DFT (PBE) predicts that Ru4Mn (No. 166) (with the lattice vectors of MnFe4) has a calculated band gap E_g of 0.00 eV. DFT (PBE) gives Pd2Ni3Si3As6 (I-43m) a net spin moment of 0.00 μ_B/atom. DFT (PBEsol) predicts that Zn2CdSb2 (No. 164) has a density of states within about 0.2 eV of the Fermi energy of 0.239 states/eV per atom. DFT (PBEsol) gives NiAs-type CrAs a net spin moment of 1.14 μ_B/atom. When CrAs (zincblende, F-43m) is measured, the saturation moment per atom is 1.5 μB (film, 300 K, epitaxial on GaAs(001), field in plane, SQUID magnetometry). MACE-MPA-0 (machine-learned potential) predicts that Al2Cu (No. 139) (+2.4% biaxial strain in (001), no Poisson relaxation) has an E_strained − E_unstrained of 9.987 meV/atom and an average in-plane stress (tensile positive) of 4.310 GPa. PET-OMat-S (machine-learned potential) predicts that IrYC2 (No. 38) has a lowest Γ-point phonon frequency excluding acoustic modes (imaginary reported as negative) of 137.6 1/cm. r2SCAN+D3(BJ)-ATM predicts that In3AsSb2 (No. 44) (+1.5% equibiaxial strain in (001)) has an average volume per atom of 32.9 Å³/atom. hybrid DFT (HSE06) gives ordered In0.5Al0.5N (No. 115) a calculated band gap E_g of 2.26 eV. In the lab, In0.5Al0.5N (alloy, wurtzite, P63mc) shows an optical gap of 2.56 eV (film, sputtered on sapphire, degenerate n-type 10^20-10^21 cm-3, Burstein-Moss shifted). PET-OMat-S (machine-learned potential) predicts that GaB2As3 (No. 44) (-0.5% equibiaxial strain in (001)) has an average volume per atom of 16.7 Å³/atom. RPBE+D3 gives InB3P4 (P-43m) a lowest Γ-point phonon frequency excluding acoustic modes (imaginary reported as negative) of 133.1 1/cm. EAM (force field) predicts that CoPt3Ni2 (C2/m) has an average volume per atom of 12.7 Å³/atom. DFT (LDA) gives GaAl5P3Sb3 (Cm) a shortest center-to-vertex distance in the P coordination polyhedron of 2.355 Å and a longest P bond length in the first coordination shell of 2.455 Å.